First-principles data

[the study of a defect (r²SCAN, against HSE06's band edges)] MgSb₂S₄ in Pnma, no. 62, tin-on-antimony substitution (SnSb): defect's formation energy in mid-gap, under the growth that favours it = 0.42 eV, peak energy of the acceptor's emission = 0.82 eV
[HSE06] CaAs2O6 in C2/c: theoretical band gap = 5.28 eV
[r2SCAN] Mn₁₀B₄AsP in I422, no. 97: formation energy = -0.36 eV per atom
[r2SCAN] AlZnPS in Cc, no. 9: volume = 20.0 Å³ per atom
[r2SCAN] Fe₁₂ZnSr₁₂Ba₅N₂₄ in P1, no. 1: formation energy = -0.62 eV per atom
[r²SCAN+rVV10] K16ZnO2(CN2)7 in C2/m: volume = 17.8 Å³ per atom
[r²SCAN+U] Ni₂ZnBa₄O₉ in P321, no. 150: formation energy = -2.12 eV per atom
[r2SCAN] Zr₃Li₂N₄ in P3m1, no. 156: net magnetic moment = 0.00 μB per atom
[r²SCAN+rVV10] In₂K₂Te₃ in Fmm2, no. 42: net magnetic moment = 0.00 μB per atom
[r2SCAN] AlCoLa₂O₆ (011̄5) in R3̄, no. 148, treated as non-magnetic (remark: may be polar): surface energy = 1.76 J/m²
[r2SCAN] Ga₅IrHf in P4/mmm, no. 123, hydrogen interstitial (Hᵢ): binding energy of one added H atom = -0.74 eV, volume that one added H atom takes up = 3.8 Å³, change of the cell's net moment with one H atom added = 0.00 μB
[r²SCAN+rVV10] Cs2InBTe5 in Pc: net magnetic moment = 0.00 μB per atom